Simulation summary

vdW-DF predicts that ZrInSeS (R3m) (remark: doubtful: it includes the strain energy of another functional's geometry) has a formation enthalpy of -1.20 eV/atom.
PBEsol predicts that CdMn2SnO6 (R3) has a formation enthalpy of -1.54 eV/atom.
PBEsol gives LiK2AlCl6 (Fm-3m) a formation enthalpy of -1.83 eV/atom.
r2SCAN gives CdPtSn (F-43m) a formation enthalpy of -0.45 eV/atom.
HSE06 gives Ga3AlNSbAs2 (Pm) a formation enthalpy of -0.25 eV/atom.
r2SCAN predicts that stannite-type Cu2HgSnSe4 has a formation enthalpy of -0.33 eV/atom.
r2SCAN+rVV10 predicts that Sc2FeRuIn2 (Amm2) has a formation enthalpy of -0.25 eV/atom.
MACE-MPA-0 (machine-learned potential) gives Hg3STe2 (C2) a formation enthalpy of -0.12 eV/atom.
r2SCAN+SOC gives Ti3Te2Se (R32) a formation enthalpy of -0.85 eV/atom.
TM gives ScHf4 (I4/m) a formation enthalpy of 0.09 eV/atom.
HSE06 predicts that InGa3PBi3 (Pmm2) has a formation enthalpy of -0.06 eV/atom.
r2SCAN predicts that BaCa3Te4 (Cmmm) has a formation enthalpy of -1.94 eV/atom.